Calculated properties

We ran PBEsol on HSE06 geometries on Ni at an interstitial site in α-aluminium oxide (charge +3, spin 1/2, about Ci symmetry, nucleus: Ni with 6 O at 1.85 to 1.98 Å and 2 Al at 2.27 to 2.28 Å, part of the defect and with the most spin) (remark: transition-metal guests' couplings missed their lab check; the orbital term is left out, and may be large) and found that its b(⁶¹Ni) (A∥ = a_iso + 2b) is -65.8 MHz.
We ran BEEF-vdW on rescaled rev-vdW-DF2 geometries on subsurface interstitial F under the Ni/Si-terminated NiSi(010) surface (axes b < a < c, the most weakly bound atom of an adsorbed layer of 10.4 F atoms/nm² (6 per cell), with the others left on the surface, most stable site 2.15 to 4.3 Å deep) (remark: the same calculation in rev-vdW-DF2 missed its lab check on pure metals; a whole plane shifted sideways, so it may depend on the slab's size; metastable, as a structure with a displaced host atom lies lower; reference state: metastable, as a structure with a displaced host atom lies lower) and found that its relative energy (on-surface fluorine taken as zero) is 3.69 eV.
When rhenium atoms randomly occupying titanium lattice sites in orthorhombic TiSi2 (titanium disilicide) (Fddd) (11.9 per 100 lattice sites, or 36% of the Ti sites) is calculated with GGA-PBEsol, the typical nearest-neighbour Re–Re separation is 3.17 Å, the typical nearest-neighbor distance from Re to Ti is 3.15 Å, the typical nearest-neighbor distance from Re to Si is 2.52 Å, the typical nearest-neighbour Ti–Ti separation is 3.13 Å, the typical nearest-neighbor distance from Ti to Si is 2.52 Å and the typical nearest-neighbour Si–Si separation is 2.48 Å.
When a Ga atom (bonded to 4 O; 2.76 Å from the defect) at an O vacancy (charge +2; the missing O was bonded to 3 Ga; nearest metals Ga at 2.2 Å, Ga at 2.4 Å, Ga at 2.5 Å, Ga at 2.5 Å and Ga at 2.8 Å) in amorphous Ga-Zn oxide (Ga:Zn = 5:1) is calculated with r2SCAN meta-GGA (remark: such values missed their lab check; a learned potential made the glass; includes a lasting rearrangement of the glass), the C_Q (e²qQ/h) of ⁷¹Ga is 18.4 MHz and the electric field gradient asymmetry parameter is 0.82.
When B on Ge's site next to interstitial O in zinc-blende SiGe (F-43m) (an ordered alloy, charge -1, Cs symmetry, local vibrational mode: the 3rd highest of 11, an asymmetric Si-B-Si stretch) is calculated with HSE06 at r²SCAN's lattice, the harmonic vibrational frequency (64-site supercell, single k-point) is 618 cm-1.
When defect complex of N_O and H near the interface of amorphous Al2O3 on amorphous InGaZnO4 (0.6 Å into the amorphous InGaZnO4 from interface 2) is calculated with HSE06 hybrid DFT (remark: one site in one model; the passivant doesn't stay bonded at the defect; this method missed its lab check), the isotropic HFCC (14N) of the atom with the largest spin population, charge state +1 is 29.7 MHz.
When an O atom (bonded to 2 In and 1 Ga; 3.28 Å from the defect) at an O vacancy (charge 0; the missing O was bonded to 1 In and 2 Ga; nearest metals In at 1.5 Å, Ga at 1.9 Å, In at 3.2 Å, Ga at 3.2 Å and Ga at 3.4 Å) in amorphous In-Ga oxide (In:Ga = 2:1) is calculated with r2SCAN meta-GGA (remark: such values missed their lab check; a learned potential made the glass; includes a lasting rearrangement of the glass), the ¹⁷O quadrupole coupling constant (C_Q) is 5.21 MHz and the electric field gradient asymmetry parameter is 0.14.
We ran HSE06 hybrid DFT on an In atom (bonded to 6 O at 2.05 to 2.33 Å; 4.0 Å from the defect's centre; 1.7 Å into the amorphous InGaZnO4 from the interface) at N on O's site with added H (charge +5; spin moment 1 μB; 0.9 Å into the amorphous InGaZnO4 from the interface) in a stack of amorphous InGaZnO4 capped with amorphous SiO2 (model no. 2) (remark: one small model of the interface; includes a wider rearrangement of the stack; an unsure alignment; atoms move off their sites) and found that its ground-state intrinsic atomic orbital (IAO) charge on the indium atom is 1.27 e.
We ran rev-vdW-DF2 on CH2CH2OH on Mo(110) in the presence of preadsorbed EtCp (2.3 ligands/nm²) (1.75 nm² cell) and found that its nearest surface Mo distance from adsorbate C is 2.30 Å, its nearest surface Mo distance from adsorbate O is 2.31 Å, its maximum C-H bond length within the adsorbate is 1.13 Å, its internal C-C bond length of the adsorbate is 1.51 Å, its intra-adsorbate C–O bond length is 1.46 Å and its intra-adsorbate O–H bond length is 0.99 Å.
When hexagonal Ge3N4 (germanium(IV) nitride) (P6_3/m) (β-Si3N4-type structure, in tension along [0001], other stresses relaxed) is calculated with r2SCAN meta-GGA, the E (small strain) is 390 GPa.
When the transition state of the gas-phase reaction Si(CH3)3(NHSi(CH3)3) + Si(NH2)(OSiH3)3 → Si(CH3)3(NH2) + Si(CH3)3(NHSi(OSiH3)3) (singlet path; second reactant: a molecular model of an amino group on oxide; surface modeled: silicon oxynitride) is calculated with ωB97X-D3(BJ), the imaginary frequency magnitude is 61 cm-1 and the Hirshfeld charge of the first reactant fragment is 0.13 e.
We ran HSE06 hybrid DFT on an Au substitutional on Ti in antiferrodistortive strontium titanium oxide (charge -2, spin 1/2, about C1 symmetry, nucleus: Ti with 6 O at 1.84 to 2.09 Å, 3.92 Å from the atom with the most spin) (remark: this charge is never the stable one; some of the distortion may be the host's own) and found that its Voronoi atomic spin population ρ is 0.021 electrons, its integrated s spin density inside the atomic PAW sphere is 0.002 electrons, its local p-channel spin population (PAW-sphere projection) is 0.004 electrons and its d-orbital spin population in the atom's PAW sphere is 0.021 electrons.